{"formula": "ordered GeTe0.75Se0.25", "sg": "R-3m, No. 166", "xc": "LDA", "remark": "doubtful: it includes the strain energy of another functional's geometry", "energy of mixing from GeTe and GeSe in the R-3m structure [meV/atom]": 7.664}
{"formula": "ordered GeTe0.25Se0.75", "sg": "R-3m, No. 166", "xc": "PET-OMAD-S (machine-learned potential)", "remark": "doubtful: it includes the strain energy of another functional's geometry", "energy of mixing from GeTe and GeSe in the R-3m structure [meV/atom]": 4.829}